Calculated properties

DFT-r2SCAN run on orthorhombic intermetallic Pt₅Al₂ (Ibam, no. 72) finished: magnetic moment = 0.00 μB/atom
DFT-r2SCAN run on trigonal Nb₄Ga₂In₃Li₃O₈ (P3, no. 143) finished: magnetic moment = 0.00 μB/atom